Simulation summary

Q: What does LDA give for B2PSb (space group R3m) (remark: doubtful: it includes the strain energy of another functional's geometry)?
A: The ΔH_f is 0.12 eV/atom.